compound  case  functional  remark  avg. Cl bond length (Cl CN = 2, lower-E_vac side) [Å]  mean Bader partial charge of Cl with cation coordination number 2 at the lower-vacuum-level termination [e]  avg. O bond length (O CN = 2, lower-E_vac side) [Å]  mean Bader partial charge of O with cation coordination number 2 at the lower-vacuum-level termination [e]  avg. O bond length (O CN = 4, lower-E_vac side) [Å]  mean Bader partial charge of O with cation coordination number 4 at the lower-vacuum-level termination [e]
free-standing (110) slab of tetragonal (P42/nmc) ZrO2 with 6 cation layers  indexing cell 3.6 Å × 3.6 Å × 5.2 Å, HCl uptake of 1 per 26 Å² per side  r2SCAN+rVV10  not checked against measurements; it may have no barrier to the lower form; sensitive to the arrangement of H; only metastable  2.73  -0.70  1.98  -1.20  2.22  -1.37